Computed values

monoclinic Mn2NiO4 (Cm, monoclinic) by r2SCAN+U → enthalpy of formation -1.8 eV atom⁻¹
monoclinic Sc2Mg2Te5 (C2/m, monoclinic) by r2SCAN+rVV10 → enthalpy of formation -1.2 eV atom⁻¹
monoclinic NbAsO4 (P21/c, monoclinic), spin polarization neglected by r2SCAN+rVV10 → enthalpy of formation -2.2 eV atom⁻¹
tetragonal Sn2GeAs4 (P-42c, tetragonal) by r2SCAN+rVV10 → enthalpy of formation 0.0 eV atom⁻¹
orthorhombic Pd2Fe (Pnma, orthorhombic) by PBEsol → enthalpy of formation -0.1 eV atom⁻¹
monoclinic AgBa2C (C2/m, monoclinic) by r2SCAN → enthalpy of formation -0.1 eV atom⁻¹
orthorhombic InSc2N2 (Pmmn, orthorhombic) by r2SCAN → enthalpy of formation -1.7 eV atom⁻¹
monoclinic VHf2N4 (C2/m, monoclinic) by r2SCAN → enthalpy of formation -1.6 eV atom⁻¹